Calculated properties

Ta2Ru3In in P4/mmm, neutral Ta vacancy, 24-atom cell; rev-vdW-DF2; D(E) averaged from about 0.4 eV below to about 0.4 eV above EF 0.291 states/eV per atom
AlAuNb in P6̄m2, zinc substituting for aluminum (ZnAl), 1/12 substitution; PET-OMAD-S (machine-learned potential); substitutional energy 0.48 eV
Pt₃Si₆Ti in P3m1, (112̄0) surface, t_film = 3.8 Å; r²SCAN (remark: doubtful: the average over energy may be far from the value at the Fermi level itself, and can even change the other way); D(E) averaged from about 0.2 eV below to about 0.2 eV above EF 0.413 states/eV per atom
CuGaZr in Pnma, iron substituting for copper (FeCu), 1/8 substitution; GGA-PBEsol; D(E) averaged from about 0.4 eV below to about 0.4 eV above EF 0.677 states/eV per atom